Computed values

Crystal & Symmetry & System & Theory & Binding energy (BE) of one additional Ni atom [eV] & Change in cell volume induced by one extra nickel atom [Å3] & ΔM$_{tot}$ of the cell on adding one Ni atom [Bohr magnetons] \\
\hline
CeB2C2 & P4/mbm & interstitial Ni & r²SCAN & -0.64 & 3.6 & 0.00 \\
UWCN & Pnma & interstitial Ni & r²SCAN & -3.91 & 14.4 & 0.37 \\